DFT results

Lu2NbVO8 [C2], under an applied pressure of 1.5 GPa by PBEsol → longest Lu–neighbour distance in the first coordination sphere 2.395 Å, change in cell volume -1.018 %
Ti5Ga6 [Cmmm] by r2SCAN → atomic volume 15.8 Å3/atom
Ta2IrGe2 [P4/mbm] by r2SCAN → DOS within ~0.2 eV of E_F 0.737 states/eV per atom
NiAg3Al3 [R3m] by EAM (force field) (remark: without LO-TO splitting) → maximum zone-center phonon frequency (no LO-TO splitting) 278 cm-1